Q: What does DFT (r2SCAN) give for Cl on O's site in a stack of monoclinic HfO2(010) between TiN(001) electrodes (10.3 Å from the electrode's outer plane at interface 1, in the monoclinic HfO2, at a site bonded to 3 Hf, 9.4×10¹³ per cm²) (remark: one site in one model; not checked against measurements)?
A: The formation energy at the electrode's Fermi level (against Cl2 molecules and O2 molecules) is 5.88 eV.

Q: What does DFT (PBEsol) give for Si-for-Al substitution in the TaN(001)/a-Al2O3/TaN(001) stack (excess O: 4.8 nm⁻²) (2.9 Å from the electrode's outermost atomic layer at interface 1, bonded to 4 O, 8.0×10¹³ cm⁻²) (remark: one site in one model; includes a wider rearrangement of the stack; not checked against measurements)?
A: The formation energy at the electrode's Fermi level (against Si and fcc Al) is 1.35 eV.

Q: What does DFT (r2SCAN) give for interstitial Cl in a stack of orthorhombic Hf0.5Zr0.5O2 between TiN(111) electrodes with 5.6 more O per nm² (1.5 Å from the electrode's outer plane at interface 1, 6.3×10¹³ per cm²) (remark: one site in one model; the defect moves or rebonds away from this site; not checked against measurements)?
A: The formation energy at the electrode's Fermi level (against Cl2 molecules) is 0.03 eV.

Task: estimate the DFT (PBEsol) result for interstitial B in a stack of monoclinic ZrO2(010) between TiN(001) electrodes with 5.5 more O per nm² (1.2 Å from the electrode's outer plane at interface 1, 9.2×10¹³ per cm²) (remark: one site in one model; includes a wider rearrangement of the stack; not checked against measurements).
Answer: formation energy at the electrode's Fermi level (against α-rhombohedral B) -1.77 eV

Task: estimate the DFT (PBEsol) result for interstitial O in a W(001)/orthorhombic Hf0.5Zr0.5O2/W(001) stack (d = 1.6 Å from the electrode's outermost plane, interface 2, 7.5×10¹³ cm^-2) (remark: one site in one model; not checked against measurements).
Answer: formation energy at the electrode's Fermi level (against O2 molecules) -4.84 eV

Task: estimate the hybrid DFT (HSE06) result for interstitial H in a stack of amorphous HfO2 between TaN(001) electrodes with 4.8 more O per nm² (1.8 Å from the electrode's outer plane at interface 1, 8.0×10¹³ per cm²) (remark: one site in one model; not checked against measurements).
Answer: formation energy at the electrode's Fermi level (against H2 molecules) 0.34 eV

Task: estimate the DFT (PBEsol) result for interstitial H atom in a symmetric Ru(0001)/amorphous Al2O3/Ru(0001) structure (d = 1.1 Å from the electrode's outermost plane, interface 1, 10.5×10¹³ cm^-2) (remark: one site in one model; not checked against measurements).
Answer: formation energy at the electrode's Fermi level (against H2 molecules) -0.81 eV

Task: estimate the LAK result for La substituting for Si in a stack of amorphous SiO2 sandwiched between Mo(110) electrodes, with 1.8 nm⁻² of excess O (interface #1, 3.9 Å from the electrode's outermost atomic layer, in amorphous SiO2, CN = 4 (O), 8.9×10¹³/cm²) (remark: one site in one model; the defect moves or rebonds away from this site; includes a wider rearrangement of the stack; not checked against measurements).
Answer: formation energy at the electrode's Fermi level (against double hcp La and Si) -4.76 eV

Q: What does LAK give for interstitial N in a stack of monoclinic HfO2(010) between W(110) electrodes with 5.6 more O per nm² (d = 1.7 Å from the electrode's outermost plane, interface 1, 9.4×10¹³ cm^-2) (remark: one site in one model; the defect moves or rebonds away from this site; not checked against measurements)?
A: The formation energy at the electrode's Fermi level (against N2 molecules) is -1.12 eV.

Task: estimate the LAK result for La on Al's site in a stack of amorphous Al2O3 between TiN(001) electrodes (interface #1, 8.5 Å from the electrode's outermost atomic layer, in amorphous Al2O3, CN = 4 (O), 8.6×10¹³/cm²) (remark: one site in one model; includes another atom's leaving its site; includes a wider rearrangement of the stack; not checked against measurements).
Answer: formation energy at the electrode's Fermi level (against double hcp La and fcc Al) -0.28 eV

Q: What does hybrid DFT (HSE06) give for Al-for-Si substitution in the TiN(001)/a-SiO2/TiN(001) stack (excess O: 1.7 nm⁻²) (interface #2, 10.4 Å from the electrode's outermost atomic layer, in amorphous SiO2, CN = 4 (O), 8.6×10¹³/cm²) (remark: one site in one model; a lone defect's would differ; a hybrid's energy for a metal is a doubtful reference; not checked against measurements)?
A: The formation energy at the electrode's Fermi level (against fcc Al and Si) is 0.25 eV.

Q: What does hybrid DFT (HSE06) give for interstitial O in an amorphous Al2O3 stack with Mo(110) electrodes on both sides and 6.2 extra O per nm² (6.2 Å from the electrode surface plane at interface 1, inside amorphous Al2O3, 8.9×10¹³ cm⁻²) (remark: one site in one model; includes a wider rearrangement of the stack; a lone defect's would differ; only one void was searched; not checked against measurements)?
A: The formation energy at the electrode's Fermi level (against O2 molecules) is -3.22 eV.

Task: estimate the hybrid DFT (HSE06) result for V_N in a TiN(001)/a-Ta2O5/TiN(001) stack with 5.2 extra O atoms per nm² (4.3 Å deep in the electrode from interface 1, site with 6 Ti nearest neighbours, areal density 8.6×10¹³ cm⁻²) (remark: one site in one model; not checked against measurements).
Answer: formation energy at the electrode's Fermi level (against N2 molecules) 2.80 eV

Task: estimate the hybrid DFT (HSE06) result for Si on Hf's site in a stack of amorphous HfO2 between Ti3AlC(001) electrodes (3.2 Å from the electrode's outer plane at interface 1, in the amorphous HfO2, at a site bonded to 1 Al + 5 O, 7.2×10¹³ per cm²) (remark: one site in one model; run without spin; a hybrid's energy for a metal is a doubtful reference; not checked against measurements).
Answer: formation energy at the electrode's Fermi level (against Si and hcp Hf) 3.46 eV

Task: estimate the hybrid DFT (HSE06) result for F_i in an m-HfO2(010) stack with Pt(111) electrodes on both sides (d = 1.9 Å from the electrode's outermost plane, interface 1, 9.4×10¹³ cm^-2) (remark: one site in one model; run without spin; not checked against measurements).
Answer: formation energy at the electrode's Fermi level (against F2 molecules) -3.03 eV

Task: estimate the DFT (PBEsol) result for interstitial O in an amorphous SiO2 stack with Ru(0001) electrodes on both sides and 1.1 extra O per nm² (electrode side of interface 1, 3.5 Å from the interface, 10.5×10¹³ /cm²) (remark: one site in one model; not checked against measurements).
Answer: formation energy at the electrode's Fermi level (against O2 molecules) 0.93 eV

Q: What does DFT (PBEsol) give for interstitial O atom in a symmetric W(110)/amorphous Al2O3/W(110) structure (d = 1.5 Å from the electrode's outermost plane, interface 2, 8.8×10¹³ cm^-2) (remark: one site in one model; not checked against measurements)?
A: The formation energy at the electrode's Fermi level (against O2 molecules) is -4.31 eV.

Q: What does hybrid DFT (HSE06) give for oxygen vacancy in Ru(0001)/amorphous HfO2/Ru(0001) capacitor stack (interface #1, 9.3 Å from the electrode's outermost atomic layer, in amorphous HfO2, CN = 3 (Hf), 10.5×10¹³/cm²) (remark: one site in one model; includes a wider rearrangement of the stack; a lone defect's would differ; run without spin; not checked against measurements)?
A: The formation energy at the electrode's Fermi level (against O2 molecules) is 3.08 eV, the scavenging energy to move this site's O into the electrode (negative if favourable) (between the electrode's inner atoms) is 4.15 eV and the energy to move this site's O to the nearer interface (negative if favourable) is -0.41 eV.

Task: estimate the DFT (r2SCAN) result for interstitial H in a stack of amorphous SiO2 between TaN(001) electrodes with 4.0 more O per nm² (8.2 Å from the electrode's outer plane at interface 1, in the amorphous SiO2, 8.0×10¹³ per cm²) (remark: one site in one model; includes a wider rearrangement of the stack; only one void was searched; not checked against measurements).
Answer: formation energy at the electrode's Fermi level (against H2 molecules) -1.85 eV